Simulation summary

## tetragonal TiZrSi (space group P4/nmm, #129)
r2SCAN results
formation energy from the elements: -0.8 eV/atom